(101)-oriented alpha-cristobalite SiO2 with 4.9 Q3 Si-OH surface sites per nm², band of the antisymmetric Hf-Cl stretch of Cl bonded to Hf (one mode per cell) at the reacting site after the step Hf-O-H* + HfCl4 → Hf-O-HfCl3* + HCl (earlier: HfCl4 binds at O-H and loses Cl as HCl, then H2O replaces the grafted group's Cl with OH, releasing HCl (three times)), 1.6 nm² per periodic cell
functional: PBEsol
remark: not checked against measurements; the product may have lower forms; less sure, as it couples to atoms that were held; rough, from few k-points
total in-plane IR intensity per cell (both components added): 35 km/mol

hydroxylated (0001) surface of α-Al2O3 at a bridging OH coverage of 15.3 nm⁻², band of the bend of OH bonded to two Al (the 6th highest in wavenumber of 7 such; 3 modes per cell) at the reacting site before the step O-H* + (O)2MoF4* → (O)3MoF3* + HF (earlier: MoF6 binds at O-H and loses F as HF, then the grafted group loses F as HF to another O-H), 1.4 nm² per periodic cell
functional: rev-vdW-DF2
remark: not checked against measurements; less sure, as it couples to atoms that were held
I_IR per cell (E ⊥ surface): 20 km/mol

dimerized Si(100)-(2×1) slab with one Si–NH2 and one Si–H bond per dimer (all Si–NH2 on the same side of the row), band of the Hf-Cl stretch of Cl bonded to Hf (mixed with the motion of the slab's own bonds; the higher in wavenumber of 2 such; one mode per cell) at the reacting site after the step N-H* + HfCl4 → N-HfCl3* + HCl, 1.2 nm² per periodic cell
functional: r2SCAN+rVV10
remark: not checked against measurements; the product may have lower forms; less sure, as it couples to atoms that were held
I_IR per cell (E ⊥ surface): 30 km/mol

hydroxylated m-HfO2(-111) with 2.3 terminal and 2.3 bridging OH groups per nm², band of the Hf-O stretch of OH bonded to Hf (mixed with the torsion of OH bonded to Hf; one mode per cell) at the reacting site before the step O-H* + InMe3 → O-InMe2* + CH4, 1.3 nm² per periodic cell
functional: r2SCAN+rVV10
remark: not checked against measurements
I_IR per cell (E ⊥ surface): 2.7 km/mol